Calculated properties

formula	symmetry	method	remark	CBM effective mass [m0]
BiCuSF2	#63	vdW-DF-cx	doubtful: it relaxed to a cell whose proportions differ from the given one's by over 8%	0.41